Calculated properties

ordered In0.75Ga0.25Se0.5S0.5 [P3m1, no. 156], neutral vacancy on the In sublattice (next to 1 In and 3 Se), supercell size: 32 atoms, reference: pure elements | PBE+D3(BJ) | formation energy 2.78 eV
SnGe4Si [P3m1, no. 156], substitutional P impurity at the Sn site, 1 out of 4 | PET-OMAD-S (machine-learned potential) | substitution energy 0.05 eV
InGa5As6 [P31m, no. 157] | HSE06@PBE | computed smallest direct gap 0.951 eV
ScInO3 [R3c, no. 161], (11-20) face, 8.0 Å thick film | LDA | computed smallest direct gap 2.305 eV
Si3N4, slab model of the (0001) surface, ~7 Å thick | HSE06@PBE | ionization potential 6.68 eV
ordered InAl0.5Ga0.5O3 [R3, no. 146], substitutional Zn impurity at the In site (site 2 of 2), 12.5% Zn substitution | LDA (remark: doubtful: a missing or small moment may come from starting with too little spin, or none) | net spin moment of the cell 0.000 μB | largest spin moment on one atom 0.000 μB
HfPtGe2 [Pmn21] | r2SCAN | density of states within about 0.2 eV of the Fermi level 0.337 states/eV per atom
ordered Hf0.5Ti0.5O2 [P-42_1m, no. 113], (100) face, 7.1 Å thick film | PBE | computed smallest direct gap 2.603 eV
GaP, substitutional Si impurity at the P site, 1 out of 16 | PBEsol | substitution energy 1.68 eV
CuPt-ordered In0.5Ga0.5P [R3m, no. 160] | LDA | computed smallest direct gap 0.500 eV [expt.: band gap 1.8 eV (spontaneously ordered sample, approximate value)]
L12 TiNi3 [Pm-3m], (111) surface, 6.2 Å film | PBEsol | surface energy 2.47 J/m2
α-cristobalite SiO2 [P41212], (100) surface, 10.2 Å film | HSE06 | electron affinity 4.45 eV [expt.: SiO2 (amorphous): electron affinity 0.9 eV (300 K, approximate)]
MoReS2Se2 [Cm], sheet, 1 layer | LDA+SOC (remark: doubtful) | work function 4.39 eV
delta1-MoN, (11-20) face, 8.6 Å thick film | PBEsol (remark: doubtful: it includes the strain energy of another functional's geometry) | surface energy 2.23 J/m2
BSb, neutral vacancy on the Sb sublattice in a sheet, supercell of 32 atoms, under boron-rich conditions | PBE (remark: doubtful: it includes the strain energy of another functional's geometry) | formation energy 2.06 eV
2H-WTe2 [P63/mmc] | LDA | electron effective mass 0.44 m_e